Simulation summary

Sr3Ta2TiO9 (P-3m1), -1.6% uniaxial strain along [11-20]
functional: r2SCAN+D3(BJ)
density of states N(E) averaged over approximately E_F ± 0.4 eV: 0.224 states/eV per atom
strain energy: 2.459 meV per atom
longitudinal stress in uniaxial tension (+) or compression (−): -3.920 GPa

HgAlSbSe (R3m)
functional: PET-OMat-S (machine-learned potential)
average volume per atom: 30.4 Å³ per atom

ScAgP2Se6 (P-31c)
functional: r2SCAN-L
calculated band gap: 1.61 eV

Ga5Al3As8 (Cm)
functional: r2SCAN
calculated band gap: 1.28 eV

TaW6Co (P4/mmm)
functional: HSE06
average volume per atom: 15.7 Å³ per atom

La4Zn2In (R-3m)
functional: WC
density of states N(E) averaged over approximately E_F ± 0.2 eV: 1.149 states/eV per atom

K5AgO2Te (P4/mmm)
functional: r2SCAN
Debye characteristic temperature from elastic data: 212.8 K

beta-gallium(III) selenide
functional: TM
calculated band gap: 1.43 eV
measured: band gap 1.98 eV (β, 300 K, indirect, optical absorption)

In4SnS4 (Pa-3)
functional: PET-MAD-S 1.6 (machine-learned potential)
average volume per atom: 27.3 Å³ per atom

CaLaIrPt (Amm2)
functional: r2SCAN
formation energy per atom: -0.85 eV atom⁻¹

Nb7Ru (Im-3m)
functional: r2SCAN
average volume per atom: 17.3 Å³ per atom

RuFe2ZnC (P4/mmm)
functional: PBEsol
cell parameter a: 3.765 Å
c-axis length: 3.967 Å
density ρ: 8.570 g/cc
mean nearest-neighbour (NN) spacing: 2.058 Å
minimum distance from C to its nearest neighbors: 1.882 Å
longest C bond length in the first coordination shell: 1.983 Å

Fe5NiSi2 (P-4m2)
functional: PBEsol
density of states N(E) averaged over approximately E_F ± 0.2 eV: 0.630 states/eV per atom
spin polarisation of the electronic states near the Fermi level: 3.81 %
largest local magnetic moment (spin contribution): 2.497 Bohr magnetons
magnetocrystalline anisotropy energy (MAE, easy axis positive): 0.024 meV per atom
K_u: 0.361 MJ/m³
m_L (most magnetic element): 0.033 Bohr magnetons

Nb3W4Mo (P4/mmm), [110] axis strained uniaxially by -3%
functional: r2SCAN
avg. transverse strain ε_T: 1.103 %

Fe3Mn2 (I4/mmm)
functional: MEAM (force field)
average volume per atom: 11.9 Å³ per atom

NiAl3 (P63/mmc)
functional: LDA
density of states N(E) averaged over approximately E_F ± 0.2 eV: 0.491 states/eV per atom

ScAgLi2 (Fm-3m)
functional: SevenNet-l3i5 (machine-learned potential)
remark: without LO-TO splitting
maximum zone-center phonon frequency (no LO-TO splitting): 350 cm^-1

Cu2MoCl6 (R-3), biaxial ε_∥ = +1.5%, (0001) plane
functional: HSE12s
largest local magnetic moment (spin contribution): 1.795 Bohr magnetons

Cd5SnSe4Te2 (Pmm2)
functional: r2SCAN
average volume per atom: 25.9 Å³ per atom

ZnAl4As4Te (R3m)
functional: SG4
direction-averaged hole mass m_h (harmonic mean): 0.281 m_0

Ba2RuNbO6 (I4/mmm)
functional: HSE06
largest local magnetic moment (spin contribution): 0.827 Bohr magnetons

In2GeF6 (C2/m)
functional: PET-OMat-S (machine-learned potential)
bulk modulus B: 16 GPa

Cs2CaCd2S4 (C2/m)
functional: HSE06
lowest q = 0 optical phonon frequency ν_opt (minus sign if imaginary): 36.84 cm^-1

PdRu6Sn4 (P3m1), 9 GPa
functional: PBEsol
average volume per atom: 15.8 Å³ per atom